With r²SCAN, we obtain for CaPt2Al2 [I4/mmm, no. 139] a V_zz(Ca) of 2.72 ×10²¹ V/m², an EFG asymmetry parameter η at the Ca site of 0.00, an unsigned quadrupole coupling constant (QCC) of Ca of 2.69 MHz, a maximum calcium nuclear quadrupole resonance (NQR) frequency of 0.576 MHz, a V_zz(Al) of -0.10 ×10²¹ V/m² and an EFG asymmetry parameter η at the Al site of 0.00.